formula & space group & theory & theoretical minimum direct energy gap [eV] \\
\hline
CsHBrI & Pm & evGW@r²SCAN & 7.240 \\